We ran HSE06-D3(BJ)//r²SCAN+rVV10 on the reaction [C4H12NSi]* + Ru(C6H6)(chd) → [C4H12NSi]Ru(C6H6)* + chd (Ru(C6H6)(chd) = (benzene)(1,3-cyclohexadiene)ruthenium) at a full inhibitor layer of bis(dimethylamino)dimethylsilane (bound by SiMe2(NMe2)2 + H* → SiC4H12N* + C2H7N; 0.7 per nm²) on SiOCH, modeled as methylated amorphous SiO<sub>2</sub> with 2.8 Si-CH<sub>3</sub> and 1.4 OH per nm² (lateral cell area: 1.45 nm²) (remark: not checked against measurements; from a constrained structure, not a true saddle; one patch of a glass that a learned potential made; the products lie above the transition state; the slab may have a lower form) and found that its transition-state energy (relative to the separated reactants) is 1.82 eV.